r2SCAN+rVV10 with PBEsol's Born charges and ε∞ predicts that SrZrO₃ in the perovskite structure with 1 H_i and 1 Zr-site In per 8 f.u. (lowest-energy configuration found, zero stress, space group P1, pseudocubic axes a ≤ b ≤ c, single-domain response at 0 K and constant strain) (remark: not checked against measurements; the cell is polar, so this may be a frozen ferroelectric's response) has a c-axis relative permittivity between −1 and +1 MV/cm of 35.3, a change in c-axis polarization on applying 1 MV/cm along c with the stiffer polarity of 3.04 μC cm⁻², a stored energy per unit volume at 1 MV/cm applied along c in the stiffer sense of 1.51 J/cm³, an induced dipole moment per unit volume at 1 MV/cm along +c or −c, whichever is dielectrically softer of 3.04 μC cm⁻² and an energy stored per unit volume at 1 MV/cm with the field along c in the more easily polarised sense of 1.52 J/cm³.
LDA predicts that perovskite SrZrO₃ with 2 substitutional Y_Zr and 1 V_O in 8 formula units (stress-free Pm cell, most stable ordering found, pseudocubic frame with a ≤ b ≤ c, single-domain state at 0 K, strain held fixed) (remark: not checked against measurements; the cell is polar, so this may be a frozen ferroelectric's response) has an εr along a between E = −1 and +1 MV/cm of 38.4, a change in a-axis polarization from 0 to 1 MV/cm of 3.31 μC cm⁻² and a dielectric energy density under a field of 1 MV/cm applied along a of 1.66 J/cm³.
LDA gives perovskite BaTiO3 with 2 Gd for Ba and 1 Ba vacancy in 8 formula units (lowest arrangement found, stress-free, space group P4mm, pseudocubic axes a ≤ b ≤ c, single domain at 0 K and fixed strain) (remark: the same calculation in r2SCAN+rVV10 missed its lab check; functionals give different forms of the perovskite cell; the cell is polar, so this may be a frozen ferroelectric's response) a large-signal εr (E ∥ b, ±1 MV/cm) of 62.9, an electric-field-induced polarisation in the b direction under 1 MV/cm of 5.48 μC cm⁻² and an energy storage density at 1 MV/cm along b of 2.72 J/cm³.
LDA gives perovskite-phase BaTiO₃ with Ca occupying 1 of the Ba sites and Zr occupying 1 of the Ti sites in 8 formula units (single SQS realization, relaxed to zero stress then held at constant strain, R3m symmetry, a ≤ b ≤ c in the pseudocubic frame, monodomain state at 0 K) (remark: the same calculation in r2SCAN+rVV10 missed its lab check; the field probably drives it into or near another form; the cell is polar, so this may be a frozen ferroelectric's response) a c-axis relative permittivity between −1 and +1 MV/cm of 102, a change in c-axis polarization on applying 1 MV/cm along c with the stiffer polarity of 5.45 μC cm⁻², a stored energy per unit volume at 1 MV/cm applied along c in the stiffer sense of 2.57 J/cm³, an induced dipole moment per unit volume at 1 MV/cm along +c or −c, whichever is dielectrically softer of 12.37 μC cm⁻² and an energy stored per unit volume at 1 MV/cm with the field along c in the more easily polarised sense of 8.09 J/cm³.